Si dangling bond (backed by two Si and one Ge) with added SH near the interface of HfO2/SiO2 on Si0.75Ge0.25(001) strained to Si, 0.5 Å inside Si0.75Ge0.25 from interface 1, the top Si0.75Ge0.25 (001) surface capped by SiO2 by DFT (r2SCAN) (remark: one site in one model; the site was built around H, so may be tight; a lower structure may be missing; its depth differs with its charge; not checked against measurements) → E_bind (>0 = bound) relative to free SH•, charge 0 before and after 3.28 eV, binding energy (bound if positive) w.r.t. the free SH radical, p-type limit with EF at the VBM of Si0.75Ge0.25 3.28 eV, SH binding energy vs. the free radical, positive when bound, EF at Si0.75Ge0.25 mid-gap 3.28 eV, energy released on binding a free SH radical, EF at the CBM of Si0.75Ge0.25 3.05 eV